Compound  Symmetry  Method  Remark  Energy of mixing from BiSeCl and ScSeCl in the P63mc structure [meV/atom]
ScBiSe₂Cl₂  Cm, no. 8  mBEEF  doubtful: it includes the strain energy of another functional's geometry  -38.55